First-principles data

At the r2SCAN+rVV10 shifted to the HSE06 gap level, Cs₂ZrI₄Br₂ in C2/m shows a refractive index at 589 nm in a direction 40° from the a axis of 2.14, a n (λ = 589 nm, E at 35° to c) of 2.24 and a refractive index along the b axis at 589 nm of 2.27.
According to r²SCAN, CaAg₂InF₈ in P2/m has a mean atomic volume of 13.3 Å3/atom.
At the r2SCAN+U level, KNpO₂(NO₃)₃ in C2/c shows an electric field gradient Vzz at K of -1.61 ×10²¹ V/m², a ηQ(K) of 0.37, an unsigned quadrupole coupling constant (QCC) of K of 2.34 MHz and a highest K NQR frequency of 1.20 MHz.
At the r²SCAN level, Lu₂Au₂In in P4/mbm shows a spectral width of the hyperbolic regime of 0.00 eV and an average interband dielectric loss factor ε″ over the 800–2500 nm band of 41.
At the r²SCAN level, Mg₄AuBi in P4/mmm shows an intensity reflection coefficient at 450 nm of 49 %, an intensity reflection coefficient at 550 nm of 41 %, an intensity reflection coefficient at 633 nm of 37 % and an intensity reflection coefficient at 650 nm of 37 %.
According to r2SCAN+U, RbBaNpO₄ in I4mm has a highest spin moment in any atom-centred sphere of 1.75 μ_B.
At the r²SCAN level, Ca₃La₂Ag₄ in P-3m1 shows a dNN(Ag–Ag) of 2.91 angstrom, a shortest Ca–Ag bond length of 3.09 angstrom and a shortest La–Ag bond length of 3.12 angstrom.
At the r²SCAN level, the 119Sn Mössbauer spectrum of Pd5Au2Sn in I4/mmm shows a Sn IS vs. CaSnO₃ or SnO₂ of 1.55 mm/s, a nuclear quadrupole splitting of Sn of 0.30 mm/s, an electric field gradient Vzz at Sn of -3.61 ×10²¹ V/m² and a ηQ(Sn) of 0.00.